{"compound": "Si(100)-(2×1), with one H on each dimer atom", "system": "etch step Cl2(g) → Cl (on its neighbour Si) + Cl (on the site's own Si), with the surface's Si-Si (the named bond) parted (the first reaction of Cl2 near the Si-Si dimer bond of (*Si)2(*SiH)SiH), 1.18 nm² cell", "method": "HSE06-D3(BJ)//r²SCAN+rVV10 with a CCSD(T) cluster correction", "remark": "not checked against measurements", "reactant adsorption energy before reaction (negative means binding) [eV]": -0.20, "product energy with respect to the separated reactants [eV]": -3.52}
{"compound": "alpha-cristobalite SiO2 (101) surface, single silanol coverage 4.9 /nm²", "system": "reaction O-Hf(MeCp)2(OMe)* + NH3 → O-Hf(MeCp)2(NH2)* + MeOH (co-reactant's ligand exchange; following O-H* + Hf(MeCp)2Me(OMe) → O-Hf(MeCp)2(OMe)* + CH4; the grafted Hf is bonded to one O of the surface), 1.63 nm² cell", "method": "HSE06-D3(BJ)//r²SCAN+rVV10", "remark": "not checked against measurements", "reactant adsorption energy (negative if bound) [eV]": -0.50, "ΔE_rxn from the separated reactants to the separated products [eV]": 0.71, "reaction energy at the most stable site found, from separated reactants to separated products [eV]": 0.62, "energy change from separated reactants to products still adsorbed on the surface [eV]": 0.10, "energy cost of desorbing the gaseous product from the surface [eV]": 0.62}